{"formula": "Ga4Se2TeS3", "sg": "P1", "xc": "BLYP", "me* [m0]": 0.19}